compound & case & method & remark & result \\
\hline
•Ga≡N3 defect near the HfO$_2$/GaN(0001) interface & in GaN at a distance of 0.7 Å from its Ga-face (0001) interface with HfO$_2$ (no. 1), Fermi level at the top of the GaN valence band, taking molecular H$_2$ as the reference & DFT-r2SCAN & one site in one model; not checked against measurements & formation energy from the H-passivated site (charge +1) -0.98 eV; formation energy from the H-passivated site (charge 0) 1.20 eV; formation energy from the H-passivated site (charge -1) 3.88 eV \\
interstitial Tl in amorphous SiO$_2$ & net charge +3, mean of per-cell minimum-energy sites & DFT-r2SCAN & a learned potential made the glass & Bader charge of Tl 1.73 e; net spin moment 0 μB \\
H$_3$PO$_4$-assisted hydrolysis of the Si–N bond of Si(NH$_2$)$_2$-NH in the Si(NH$_2$)$_2$NH(SiH$_2$NH) ring (a silicon nitride cluster model) in aqueous solution & 3 additional explicit H₂O, etchant at 1 mol L⁻¹, associative reaction path & ωB97M-V/C-PCM//B3LYP-D4 & this method missed its lab check; probably overstates the barrier, as another protonated group would leave first; another path, with a much lower barrier, may be taken instead; ωB97M-V's Si-N barriers are far below those from measured etch rates & Gibbs energy barrier at 25 °C (largest rise from the reactants or any minimum reached first) 98.8 kJ/mol; log10 of the Eyring rate per bond in s⁻¹ (25 °C, 1 mol/L of etchant) -4.5 \\
amorphous InGaZnO$_4$ (quenching rate = 270 K/ps) with one O atom replaced by F & E$_F$ − E$_{CBM}$ = 0, vs. ½F$_2$ and ½O$_2$ & DD-PBE0 & a learned potential made the glass; not checked against measurements; some of its traps are shallow in r2SCAN, and may ionise in a larger cell & standard deviation over sites of the formation energy (charge -1) 0.45 eV \\
SiH3Cl adsorbed on bare Ru(0001) & coverage 0.99 per nm², reacted: split into SiCl (on Ru) and 3 × H (on Ru), 3 Si-H bonds opened & vdW-DF2 & - & shortest bond from adsorbate Si to surface Ru 2.39 Å \\
monoclinic HfO$_2$ & pair made of the nitrogen interstitial and a fluorine substitutional on oxygen ($\mathrm{N_{i}}$–$\mathrm{F_{O}}$), charge +1, spin 1/2, on the O site with 3 Hf at a mean 2.08 Å, about C1 symmetry, nucleus: O with 3 Hf at 2.04 to 2.14 Å, 2.5 Å from the atom with the most spin & DD-PBE0 on HSE06 geometries & this charge is never the stable one & isotropic ¹⁷O hyperfine coupling a -14.8 MHz; axial ¹⁷O hyperfine coupling b (A∥ = a + 2b) -9.24 MHz; net spin on the atom (in its Voronoi cell) 0.052 electrons \\
Si-terminated CaF2-type CoSi$_2$(111) with a single Al atom adsorbed per surface supercell & terminated with the top layer 0.77 Å above the next ((Co)) layer, surface cell area 147 Å² & r²SCAN + Boltzmann transport & this method missed its lab check on pure metals & diffuseness 1 - p of electron scattering (share of drift momentum lost, 0 if specular) 0.399; added resistivity times thickness per surface of a thick film 7.53 μΩ cm nm; diffuse-scattering cross-section per defect 12.6 Å²; rise in resistivity times thickness over the clean surface's, scaled to one defect per nm² 2.37 μΩ cm nm \\
solid Si3NH9 (SMILES [SiH3]N([SiH3])[SiH3]) & crystalline molecular solid, P$\bar{1}$ symmetry, primitive-cell Z = 2 & r²SCAN-D4//rev-vdW-DF2 & the same calculation in rev-vdW-DF2 missed its lab check on differences between like compounds & static sublimation energy (no vibrations) 52.4 kJ/mol; sublimation enthalpy at 298 K 47.0 kJ/mol; D4 dispersion part of the static sublimation energy 32.9 kJ/mol \\